At the r2SCAN meta-GGA level, orthorhombic HfTiSi$_{2}$O$_{8}$ (space group Pmmm) (-4.5% equibiaxial strain in (010)) shows a harmonic mean of the directional hole effective masses of 2.091 m₀ and a mean biaxial stress (tension positive) of -38.02 GPa.
At the GLLB-SC level, monoclinic Si$_{3}$CO$_{8}$ (space group C2) shows a harmonic mean of the directional hole effective masses of 2.988 m₀.
According to DFT (PBE), Sn3SiO8 (space group Immm) (+0.75% biaxial strain in the (001) plane) has a harmonic mean of the directional hole effective masses of 1.507 m₀, a strain-induced change in total energy of 1.885 meV per atom and a mean biaxial stress (tension positive) of 3.357 GPa.
At the LDA (VWN) level, cubic ordered Cd$_{0.25}$Zn$_{0.75}$O (space group P$\bar{4}$3m) (remark: doubtful: the gap is so narrow that the bands may be inverted) shows a harmonic mean of the directional hole effective masses of 0.187 m₀.
According to PBEsol+U, MgZnSn4O10 (space group Amm2) (remark: doubtful) has a harmonic mean of the directional hole effective masses of 1.528 m₀.
According to DFT (PBEsol), monoclinic ordered Ge$_{1.5}$Si$_{1.5}$N$_{4}$ (space group Cc) ((001) biaxial strain, ε$_{∥}$ = +3%, ε$_{⊥}$ = 0) (remark: doubtful) has a harmonic mean of the directional hole effective masses of 1.268 m₀.
At the DFT (PBEsol) level, Zr3Si3N8 (space group Pm) (remark: doubtful) shows a harmonic mean of the directional hole effective masses of 1.471 m₀.
According to r2SCAN meta-GGA, monoclinic Nb$_{2}$O$_{5}$ (space group P2/m) (remark: doubtful) has a harmonic mean of the directional hole effective masses of 1.933 m₀.
According to GLLB-SC, SnSi2O6 (space group C2) (at 8 GPa) (remark: doubtful) has a harmonic mean of the directional hole effective masses of 2.204 m₀.
At the DFT-LDA level, monoclinic ordered W$_{0.5}$Mo$_{0.5}$O$_{3}$ (space group Pm) (-1% equibiaxial strain in (001)) (remark: doubtful) shows a harmonic mean of the directional hole effective masses of 1.651 m₀.
According to PBE+D3(BJ), orthorhombic ordered W$_{0.5}$Mo$_{0.5}$Se$_{2}$ (space group Pmmn) has a harmonic mean of the directional hole effective masses of 0.902 m₀.
At the optB86b-vdW level, trigonal ordered GaSe$_{0.75}$S$_{0.25}$ (space group P3m1) ((0001) biaxial strain, ε$_{∥}$ = +2%, ε$_{⊥}$ = 0) shows a harmonic mean of the directional hole effective masses of 0.203 m₀.